Q: What does DFT-HSE06 give for BiZn$_2$Ca$_2$Sr$_2$As$_3$ (Cm, No. 8) (remark: doubtful: it includes the strain energy of another functional's geometry)?
A: The ΔE$_{mix}$ vs. Cmc21 SrCaZnAs$_2$ and Cmc21 SrCaZnBi$_2$ is 15.03 meV/atom.